First-principles data

When GeO2 (P3221) is measured, the band gap is 6.6 eV (hexagonal, quartz type).
Task: estimate the r²SCAN result for alpha-quartz GeO2 (space group P3221).
Answer: calculated E<sub>gap</sub> 4.22 eV

Task: estimate the GGA-PBEsol result for Pb<sub>4</sub>HfZrSn<sub>2</sub>O<sub>12</sub> (space group Amm2, no. 38).
Answer: conduction-band effective mass 0.43 m₀

Task: estimate the GGA-PBE result for the (110) surface of HP3-SiS<sub>2</sub> (8.0 Å thick).
Answer: CBM depth below vacuum 4.41 eV

Q: What does GGA-PBE give for the (100) surface of GaAlN<sub>2</sub> (space group Pmn2<sub>1</sub>, no. 31) (7.9 Å thick)?
A: The E<sub>surf</sub> is 1.94 J/m^2.

Q: What does r²SCAN+D3(BJ)-ATM give for an atomically thin sheet of Ti<sub>4</sub>N<sub>4</sub>Cl<sub>3</sub>Br (space group Fmm2, no. 42) (2-layer slab)?
A: The energy of cleavage is 0.20 J/m^2.

Task: estimate the GGA-PBEsol result for the (100) surface of TaWO<sub>4</sub> (space group Cmmm, no. 65) (7.0 Å thick).
Answer: DOS near E<sub>F</sub> (about ±0.2 eV) 0.640 states/eV per atom

Task: estimate the r²SCAN result for the (100) surface of CuBiOTe (space group P4/nmm, no. 129) (8.1 Å thick) (remark: doubtful: it includes the strain energy of another functional's geometry).
Answer: E<sub>surf</sub> 0.33 J/m^2

Q: What does GGA-PBEsol give for Tl4Br3Cl (space group Pm-3m)?
A: The volume per atom is 34.4 Å³/atom.